When Cs1 Li1 Mo1 P2 (I-4m2, No. 119) is calculated with HSE06, the E_f is -0.41 eV per atom.
We ran HSEsol on RbPbF3 (rubidium lead fluoride) (I4/mcm, No. 140) and found that its net spin moment is 0.00 μ_B/atom.
We ran optB86b-vdW on Ta2TeSe3 (R3m) and found that its volume is 23.1 Å3/atom.
We ran r²SCAN+rVV10 on LuInTe2 (R-3m) and found that its D_calc is 6.98 g cm⁻³, its formation energy with respect to competing phases is 24 meV atom⁻¹ and its atomization energy per atom is 4.09 eV per atom.
When Cl1 Co2 Te2 Tl2 (Cmmm, No. 65) is calculated with r²SCAN+rVV10, the D_calc is 7.75 g cm⁻³, the formation energy with respect to competing phases is 105 meV atom⁻¹ and the atomization energy per atom is 3.38 eV per atom.
We ran HSE06 on LuYCl6 (R3) and found that its calculated lowest direct bandgap is 6.38 eV.
When LaAcMo2N6 (Pmc21) is calculated with r²SCAN+D4, the net spin moment is 0.00 μ_B/atom.
When Ba1 K1 (Cmcm, No. 63) is calculated with PBE, the E_f is 0.10 eV per atom.
We ran r2SCAN on F4 Rb1 U1 (Pbcm, No. 57) (remark: the magnetic order is undecided) and found that its maximum on-site magnetic moment is 2.49 μ_B and its magnetization is 0.33 T.
When Hf1 N3 Zr1 (C2/m, No. 12) is calculated with r2SCAN, the E_f is -1.54 eV per atom.
We ran r2SCAN on TlSbO3 (P-31c) and found that its D_calc is 6.79 g cm⁻³, its formation energy with respect to competing phases is -101 meV atom⁻¹ and its atomization energy per atom is 4.03 eV per atom.
When Li2Cu2F7 (Cc) (double counting: following, kelvin: 600) is calculated with PBEsol+DMFT at 600 K, paramagnetic, the largest dynamically screened local magnetic moment along a single axis in the paramagnetic phase (DMFT) is 1.8 μ_B and the largest instantaneous local magnetic moment along one axis from DMFT is 1.88 μ_B.
When Ce1 In1 Rh2 (I4/mmm, No. 139) is calculated with PBE, the net spin moment is 0.07 μ_B/atom.
We ran r2SCAN on Ga1 Pt1 Zn1 (Pnma, No. 62) and found that its net spin moment is 0.00 μ_B/atom.
When Ge1 Ni4 Pr1 (Cmmm, No. 65) is calculated with PBE, the E_f is -0.44 eV per atom.
We ran r2SCAN on Al1 Ni1 Ta1 (Pnma, No. 62) and found that its modulus of elasticity in shear is 92.9 GPa and its Young's modulus (Y) is 240 GPa.